First-principles data

According to r²SCAN-D4/SMD//B3LYP-D4, the process S(O)₂(OH)(OOH) + GeH₂(OH)(SiH₃) → H₂SO₄ + GeH₂(OH)(OSiH₃) in the aqueous phase (un-ionized molecules at 1 M in pure water, without explicit solvation) (remark: checked against only a few measurements) has a ΔG at 25 °C of -456.9 kJ mol⁻¹.
At the harmonic transition-state theory on optB88-vdW//rev-vdW-DF2 level, the reaction Hf(MeCp)N* → HfN* + (MeCp)* on Hf/N-terminated HfN(100) (remark: the same calculation in rev-vdW-DF2 missed its lab check on barriers; DFT didn't follow the whole path) shows a decadic logarithm of the forward rate coefficient in s⁻¹ at 200 °C of 2.4, a decadic logarithm of the forward rate coefficient in s⁻¹ at 300 °C of 4.2, a decadic logarithm of the forward rate coefficient in s⁻¹ at 400 °C of 5.5 and a log10 kb (s⁻¹ per site, unit coverages) at 300 °C of 8.3.